Simulation summary

compound & space group & case & functional & remark & result \\
\hline
tetragonal Hf$_{4}$GeSi & I422, No. 97 & - & PET-OMat-S (machine-learned potential) & - & bulk modulus K 133 GPa \\
tetragonal Cd$_{2}$HgSTe$_{2}$ & I-4m2, No. 119 & neutral mercury antisite on the sulfur site, 30-atom supercell, referenced to the pure elements & DFT (r2SCAN) & doubtful: it includes the strain energy of another functional's geometry & ΔE$_{f}$ 3.2 eV \\